Ag3SbS3 [R3]
functional: HSE06
calculated band gap: 2.00 eV
experimental value: Ag3SbS3 (pyrargite, R3c): optical gap = 1.93 eV (single crystal, 300 K, absorption edge)

tetragonal Al2AsP [P-4m2]
functional: r2SCAN
density: 3.06 g/cm³
energy above competing phases: 7 meV/atom
cohesive energy: 4.04 eV/atom

cubic Ag3O4Sr [Pm-3n]
functional: r²SCANh
formation energy: -0.89 eV per atom

alpha-SV3
functional: PBE
magnetic moment: 0.00 μB per atom

ScTiCu2 [Fm-3m]
functional: r2SCAN
shear modulus: 38 GPa
Young's modulus: 103 GPa

monoclinic Au2Br8Sr [C2/m]
functional: rev-vdW-DF2
volume: 33.1 Å³ per atom

Fe2Pd4As [P-4m2]
functional: r2SCAN
calculated band gap: 0.00 eV

tetragonal Be2N2Zn [P-4m2]
functional: r2SCAN
volume: 8.4 Å³ per atom

hexagonal Al3CuPt2Y3 [P-62m], NSP calculation
functional: r2SCAN
formation energy: -0.96 eV per atom

monoclinic BrClZr [C2/m]
functional: r²SCAN+rVV10
volume: 24.1 Å³ per atom

orthorhombic AsCTa2V [Cmcm]
functional: PBE
magnetic moment: 0.00 μB per atom

NaLaVO4 [P4/nmm]
functional: r2SCAN
largest atomic moment: 0.66 μB
magnetisation: 0.00 T
lead of parallel spins over the best other order: -68 meV per magnetic atom